With rev-vdW-DF2 with HSE06 band edges, we obtain for Cu on Zr's site in HfZrO4 in Cmmm (with the pure elements as reservoirs) (remark: not checked against measurements) a formation energy with the Fermi level at midgap of 9.09 eV and a most stable charge state with the Fermi level at midgap of -2 e.